DFT results

formula  system  functional  remark  result
methylated amorphous SiO2 (a model of SiOCH), with 2.8 Si-CH3 and 1.4 OH per nm²  reaction OH* + BuCCH → C6H9* + H2O (BuCCH = 1-hexyne), 1.45 nm² cell, gas at 10 Pa  transition-state theory on rev-vdW-DF2//r2SCAN+rVV10  this method missed its lab check on sticking probabilities; one patch of a glass that a learned potential made; the slab may have a lower form; with estimated vibrations  log10 of the surface reaction rate constant relative to the adsorbed state, k in s⁻¹, T = 250 °C -8.5
Si(100)-(2×1):H with one H per dimer atom  reaction MoO2Br2 → MoO2Br* + Br* (opening one of the surface's Si-Si bonds), in-plane cell area 1.18 nm², pressure of the gas 10 Pa  transition-state theory on optB88-vdW//r2SCAN+rVV10  r2SCAN+rVV10 missed its lab check on sticking probabilities; a lower path may exist; with estimated vibrations  log10 of the surface reaction rate constant relative to the adsorbed state, k in s⁻¹, T = 250 °C -4.8
bare Ru(0001)  reaction [C2H5O]* + Ru(chd)(CO)3 → [C2H5O]Ru(chd)(CO)2* + CO (Ru(chd)(CO)3 = tricarbonyl(1,3-cyclohexadiene)ruthenium) at a full inhibitor layer of ethanol (bound by EtOH → C2H5O* + ½ H2; 5.7 per nm²), 1.57 nm² cell, gas at 10 Pa  transition-state theory on rev-vdW-DF2//r2SCAN+rVV10  not checked against measurements; from a constrained structure, not a true saddle; the top may be a constrained point on the way into the layer; with estimated vibrations  log10 of the surface reaction rate constant relative to the adsorbed state, k in s⁻¹, T = 250 °C -13.8
clean W(110) surface  reaction [C2H6N]* + Hf(OtBu)4 → OtBu* + [C2H6N]Hf(OtBu)3 (Hf(OtBu)4 = tetrakis(tert-butoxo)hafnium) at a full inhibitor layer of bis(dimethylamino)dimethylsilane (bound by SiMe2(NMe2)2 → SiC4H12N* + C2H6N*; 1.3 per nm²), in-plane cell area 1.48 nm², pressure of the gas 10 Pa  transition-state theory on optB88-vdW//r2SCAN+rVV10  not checked against measurements; from a constrained structure, not a true saddle; with estimated vibrations  log10 of the surface reaction rate constant relative to the adsorbed state, k in s⁻¹, T = 250 °C -29.9
a-HfO2 with an OH site density of 6.7 sites/nm²  reaction MoCl5 → MoCl4* + Cl* at a full inhibitor layer of butylphosphonic acid (bound by BuPO3H2 + OH* → PC4H10O3* + H2O; 3.3 per nm²), in-plane cell area 1.19 nm², pressure of the gas 10 Pa  transition-state theory on rev-vdW-DF2//r2SCAN+rVV10  not checked against measurements; an unconfirmed saddle; one patch of a glass that a learned potential made; with estimated vibrations  log10 of the surface reaction rate constant relative to the adsorbed state, k in s⁻¹, T = 400 °C 2.0
a-Al2O3 with an OH site density of 7.2 sites/nm²  reaction O-H* + Ru(EtCp)2 → O-Ru(EtCp)* + EtCpH (Ru(EtCp)2 = bis(ethylcyclopentadienyl)ruthenium) at a full inhibitor layer of aniline (bound by aniline + OH* → C6H6N* + H2O; 4.5 per nm²), in-plane cell area 1.11 nm², pressure of the gas 10 Pa  transition-state theory on HSE06-D3(BJ)//r2SCAN+rVV10  not checked against measurements; from a constrained structure, not a true saddle; one patch of a glass that a learned potential made; the slab has a lower form; with estimated vibrations  log10 of the surface reaction rate constant relative to the adsorbed state, k in s⁻¹, T = 250 °C -80.6
a-Si3N4 with an areal density of 4.3 per nm² for NH2 and 4.3 per nm² for NH  reaction Ru(tmm)(CO)3 → Ru(tmm)(CO)2* + CO (Ru(tmm)(CO)3 = tricarbonyl(trimethylenemethane)ruthenium) at a full inhibitor layer of acetylacetone (enol) (bound by Hacac + NH2* → C5H7O2* + NH3; 3.4 per nm²), less one molecule per cell,, in-plane cell area 1.16 nm², pressure of the gas 10 Pa  transition-state theory on rev-vdW-DF2//r2SCAN+rVV10  not checked against measurements; from a constrained structure, not a true saddle; its edge-sharing tetrahedra may be unusually reactive; one patch of a glass that a learned potential made; the slab has a lower form; with estimated vibrations  log10 of the surface reaction rate constant relative to the adsorbed state, k in s⁻¹, T = 250 °C -4.8
amorphous WO3 with 4.1 × 10¹⁴ OH/cm² (model of W native oxide)  reaction MoCl5 → MoCl4* + Cl* at a full inhibitor layer of butylphosphonic acid (bound by BuPO3H2 + OH* → PC4H10O3* + H2O; 1.4 per nm²), less one molecule per cell,, in-plane cell area 1.46 nm², pressure of the gas 10 Pa  transition-state theory on HSE06-D3(BJ)//r2SCAN+rVV10  not checked against measurements; an unconfirmed saddle; one patch of a glass that a learned potential made; with estimated vibrations  log10 of the surface reaction rate constant relative to the adsorbed state, k in s⁻¹, T = 400 °C 10.2
bare TiN(100)  reaction [C5H7O2]* + MoOF4 → F* + [C5H7O2]MoOF3* at a full inhibitor layer of acetylacetone (enol) (bound by Hacac → C5H7O2* + ½ H2; 3.4 per nm²), 1.78 nm² cell, gas at 10 Pa  transition-state theory on rev-vdW-DF2//r2SCAN+rVV10  not checked against measurements; each molecule is taken to wait as the bound ion; its electronic state is in doubt; the adsorbed precursor is ionized, so this holds only at about one per cell; with estimated vibrations  log10 of the surface reaction rate constant relative to the adsorbed state, k in s⁻¹, T = 400 °C -1.9
m-ZrO2(-111) hydroxylated with 4.5 bridging OH nm⁻²  reaction [C2H3O2]* + MoO2Cl2 → Cl* + [C2H3O2]MoO2Cl* at a full inhibitor layer of acetic acid (bound by AcOH + OH* → C2H3O2* + H2O; 4.5 per nm²), less one molecule per cell,, in-plane cell area 1.33 nm², pressure of the gas 10 Pa  transition-state theory on HSE06-D3(BJ)//r2SCAN+rVV10  not checked against measurements; from a constrained structure, not a true saddle; the constraint may raise the top; with estimated vibrations  log10 of the surface reaction rate constant relative to the adsorbed state, k in s⁻¹, T = 400 °C -0.1
clean (010) surface of orthorhombic NiSi (Pnma, b < a and b < c)  reaction aniline → C6H6N* + H* (by C-H scission), in-plane cell area 1.13 nm², pressure of the gas 10 Pa  transition-state theory on rev-vdW-DF2//r2SCAN+rVV10  this method missed its lab check on sticking probabilities; the slab has a lower form; with estimated vibrations  log10 of the surface reaction rate constant relative to the adsorbed state, k in s⁻¹, T = 250 °C 2.5
Cu2O(100) surface bearing 5.6 bridging OH groups per nm², representing the native oxide of copper  reaction O-H* + RuCpEt(CO)2 → O-Ru(C5H5)(CO)2* + C2H6 (RuCpEt(CO)2 = dicarbonyl(cyclopentadienyl)(ethyl)ruthenium), in-plane cell area 1.43 nm², pressure of the gas 10 Pa  transition-state theory on rev-vdW-DF2//r2SCAN+rVV10  this method missed its lab check on sticking probabilities; with estimated vibrations  log10 of the surface reaction rate constant relative to the adsorbed state, k in s⁻¹, T = 250 °C -3.4
wurtzite CoO(0001) with 5.7 bridging OH per nm² (a model of native cobalt oxide)  reaction [C6H5N]H* + Hf(NMe2)4 → [C6H5N]Hf(NMe2)3* + HNMe2 (Hf(NMe2)4 = tetrakis(dimethylamido)hafnium) at a full inhibitor layer of aniline (bound by aniline + OH* → C6H6N* + H2O; 3.6 per nm²), in-plane cell area 1.40 nm², pressure of the gas 10 Pa  transition-state theory on HSE06-D3(BJ)//r2SCAN+rVV10  not checked against measurements; with estimated vibrations  log10 of the surface reaction rate constant relative to the adsorbed state, k in s⁻¹, T = 250 °C -20.2
clean Cu(111) surface  reaction [C5H4N]* + Ru(tmm)(CO)3 → [C5H4N]Ru(tmm)(CO)2* + CO (Ru(tmm)(CO)3 = tricarbonyl(trimethylenemethane)ruthenium) at a full inhibitor layer of pyridine (bound by pyridine → C5H4N* + ½ H2; 4.7 per nm²), less one molecule per cell,, in-plane cell area 1.48 nm², pressure of the gas 10 Pa  transition-state theory on rev-vdW-DF2//r2SCAN+rVV10  not checked against measurements; from a constrained structure, not a true saddle; with estimated vibrations  log10 of the surface reaction rate constant relative to the adsorbed state, k in s⁻¹, T = 250 °C -17.4
a-InGaZnO4 with an OH site density of 6.9 sites/nm²  reaction O-H* + HfCl4 → O-HfCl3* + HCl at a full inhibitor layer of butanethiol (bound by BuSH + OH* → C4H9S* + H2O; 5.2 per nm²), in-plane cell area 1.16 nm², pressure of the gas 10 Pa  transition-state theory on HSE06-D3(BJ)//r2SCAN+rVV10  not checked against measurements; a higher saddle may lie on the way; from a constrained structure, not a true saddle; one patch of a glass that a learned potential made; the slab has a lower form; the true top may be higher; with estimated vibrations  log10 of the surface reaction rate constant relative to the adsorbed state, k in s⁻¹, T = 250 °C 2.8
clean Mo(110) surface  reaction SiH3(NiPr2) → C6H16NSi* + H* (by C-H scission; SiH3(NiPr2) = (diisopropylamino)silane), in-plane cell area 1.12 nm², pressure of the gas 10 Pa  transition-state theory on rev-vdW-DF2//r2SCAN+rVV10  this method missed its lab check on sticking probabilities; with estimated vibrations  log10 of the surface reaction rate constant relative to the adsorbed state, k in s⁻¹, T = 250 °C 6.4